{"compound": "dissociative electron attachment to gas-phase SiBrI3 yielding SiI3⁻ + Br", "method": "ωB97M-V//ωB97X-D3(BJ)", "remark": "not checked against measurements", "thermodynamic threshold energy at 0 K [eV]": 0.22}